First-principles data

H_i in a supercell of m-HfO2(001) between TiN(111) electrode slabs, distance to the outermost electrode plane 0.9 Å, interface 1, sheet density 6.3×10¹³ cm⁻² by LAK (remark: one site in one model; only its sign was checked against measurements) → shift of the metal/oxide barrier for electrons (positive toward higher effective work function) -0.01 eV
substitutional Al on the Ti site in the TiN(001)/m-ZrO2(010)/TiN(001) MIM stack, O-rich by 5.5 per nm², N = 9.2×10¹³ cm⁻², 1.0 Å from the electrode's outermost plane at interface 1, site with 5 N and 1 O bonds by LAK (remark: one site in one model; the defect moves or rebonds away from this site; only its sign was checked against measurements) → shift of the metal/oxide barrier for electrons (positive toward higher effective work function) -0.06 eV
O vacancy in an orthorhombic-phase Hf0.5Zr0.5O2 stack with TiN(111) top and bottom electrodes and an additional 5.6 O atoms/nm², site bound to 2 Hf and 2 Zr in the o-Hf0.5Zr0.5O2 layer, 4.0 Å away from the electrode's terminating plane at interface 2, defect density 6.3 × 10¹³ cm⁻² by r2SCAN meta-GGA (remark: one site in one model; the oxide holds a little charge at the Fermi level; only its sign was checked against measurements) → shift of the metal/oxide barrier for electrons (positive toward higher effective work function) 0.01 eV
H at O's lattice site in an m-HfO2(010) stack between W(110) electrodes, N = 9.4×10¹³ cm⁻², 1.5 Å from the electrode's outermost plane at interface 1, site with 1 Hf and 2 W bonds by LAK (remark: one site in one model; includes another atom's leaving its site; only its sign was checked against measurements) → shift of the metal/oxide barrier for electrons (positive toward higher effective work function) -0.02 eV